{"compound": "Si: silicon with 2 As added and 3 Si removed, structure 28a9a3", "method": "PBEsol", "energy relative to the starting structure [eV]": 0.33}